{"formula": "rhombohedral Ta3W3Au2", "sg": "R-3", "case": "superlattice with a 2 + 2 repeat", "xc": "DFT-r2SCAN", "energy of formation [eV/atom]": 0.14}
{"formula": "orthorhombic PdPtIn3Ga", "sg": "Cmme", "case": "superlattice with a 1 + 1 repeat", "xc": "PET-MAD-S 1.6 (machine-learned potential)", "energy of formation [eV/atom]": -0.50}
{"formula": "tetragonal LaCuAuGe2", "sg": "I-4m2", "xc": "DFT-PBEsol", "energy of formation [eV/atom]": -0.62}
{"formula": "tetragonal LaZnGa2Ge", "sg": "I4mm", "xc": "MS1", "remark": "doubtful: it includes the strain energy of another functional's geometry", "energy of formation [eV/atom]": -0.51}
{"formula": "Ti3S", "sg": "Cmcm", "xc": "r2SCAN+SOC", "energy of formation [eV/atom]": -0.94}
{"formula": "trigonal YAgTe2", "sg": "P-3m1", "xc": "DFT-r2SCAN", "energy of formation [eV/atom]": -1.09}
{"formula": "orthorhombic RbKNb2O6", "sg": "Amm2", "case": "superlattice with a 2 + 2 repeat", "xc": "DFT-r2SCAN", "energy of formation [eV/atom]": -2.79}
{"formula": "LaYPt4Ga4", "sg": "P4mm", "case": "1 + 1 superlattice", "xc": "DFT-r2SCAN", "energy of formation [eV/atom]": -1.07}